DFT results

Calculations on CsLiCl2 (C2/c) with r2SCAN+rVV10 and r2SCAN yield a strongest infrared line of 358 cm-1, a strongest infrared line's intensity of 147 km/mol, a total infrared intensity of 645 km/mol and a highest polar longitudinal frequency of 437 cm-1.

Calculations on MgInGaSe4 (I-4) with r2SCAN+rVV10 and r2SCAN yield a strongest infrared line of 273 cm-1, a strongest infrared line's intensity of 511 km/mol, a total infrared intensity of 1523 km/mol and a highest polar longitudinal frequency of 312 cm-1.